DFT results

| Crystal | Case | Theory | Proportion of Br 4p character in the extra electron's orbital at the fragmented anion geometry [%] | Root-mean-square (RMS) radius of the attached electron's orbital in the fragmented anion [Å] |
|---|---|---|---|---|
| gaseous NClBr | name: bromochloronitrogen | ωB97M-V//ωB97X-D3(BJ) | 98 | 1.4 |
| gaseous CH3Br | name: bromomethane | ωB97M-V//ωB97X-D3(BJ) | 98 | 1.4 |